DFT results

When the (001) surface plane of In6TiSc5 (space group Immm, #71) (13.3 Å thick layer) is calculated with SOGGA, the calculated band gap is 0.0 eV.
We ran r²SCAN+SOC on a V_Ir (q = 0) center in Cu3Ir (space group P6_3/mmc, #194) (calculated in a cell of 24 atoms) and found that its density of electronic states g(E) within roughly 0.4 eV on either side of the Fermi level is 0.778 states/eV per atom.